Sn5PdSb4 (space group I4/mmm, No. 139) by PBEsol -> DOS near E_F (about ±0.2 eV) 0.568 states/eV per atom
Sn4Mn4YLa2 (space group Immm, No. 71) by MS0 (remark: not the ground state) -> DOS near E_F (about ±0.4 eV) 0.745 states/eV per atom, spin polarization ratio near the Fermi energy -59.73 %, maximum site-projected spin moment 3.769 μB
Pb2TiCaO6 (space group F-43m, No. 216) by PBEsol -> median energy of optical excitations 5.295 eV
FePt2Co (space group Pmmm) by rVV10 (remark: without LO-TO splitting) -> highest phonon wavenumber at q = 0 (without LO–TO splitting) 222 cm⁻¹